Formula	Space group	Method	Volume [Å³/atom]
CdMgTe₂	Cm	SevenNet-l3i5 (machine-learned potential)	35.5